{"compound": "InGaZnO₄ in the amorphous phase", "system": "In atom (bonded to 4 O and 1 H; to 6 O without the defect; 1.91 Å from the defect) at an O vacancy holding one H (charge -1; as H on metal; the missing O was bonded to 1 In, 1 Ga and 1 Zn; nearest metals Ga at 1.4 Å, In at 1.7 Å, Zn at 2.2 Å, Zn at 3.3 Å and In at 3.5 Å)", "method": "LAK on r2SCAN geometries", "remark": "such values missed their lab check, which had only other elements; a learned potential made the glass; metals trap two of the electrons, and in HSE06 such forms are almost never as stable as charge +1", "¹¹⁵In quadrupolar coupling constant C_Q [MHz]": 120}